Computed values

formula & space group & case & functional & E$_f$ [eV] \\
\hline
CaZn$_4$Si$_3$ & P4/mmm, #123 & neutral vacancy on the Ca sublattice, 32-atom supercell, referenced to the pure elements & DFT (PBEsol) & 2.55 \\